First-principles data

[DFT-r2SCAN] Ba4RuO6 [R-3c]: magnetic moment = 0.00 μB/atom
[r2SCAN+U] MgCrTi(PO4)3 [R3c] (remark: the magnetic order is undecided): magnetic moment = 0.17 μB/atom
[DFT-r2SCAN] triclinic LiAg3O4 [P-1]: magnetic moment = 0.00 μB/atom
[DFT-r2SCAN] tetragonal PbSiO4 [I-4]: magnetic moment = 0.00 μB/atom
[DFT-r2SCAN] tetragonal MgCdTe2 [P-4m2]: magnetic moment = 0.00 μB/atom
[DFT-r2SCAN] orthorhombic Mg4AuSn [Pnma]: magnetic moment = 0.00 μB/atom
[DFT-r2SCAN] monoclinic lithium metagermanate (Li2GeO3) [C2/c]: magnetic moment = 0.00 μB/atom
[DFT-r2SCAN] tetragonal Fe5Pt4 [I4/mmm]: magnetic moment = 1.88 μB/atom
[DFT-HSE06] cubic Ba4SiP4 [P-43n]: magnetic moment = 0.00 μB/atom
[DFT-HSE06] rhombohedral Na3LaO3 [R-3]: magnetic moment = 0.00 μB/atom
[DFT-r2SCAN] tetragonal Cd3BeS4 [I-42m]: magnetic moment = 0.00 μB/atom
[DFT-HSE06] Ca2NdTaO6 [Pc] (remark: 4f moments left out): magnetic moment = 0.00 μB/atom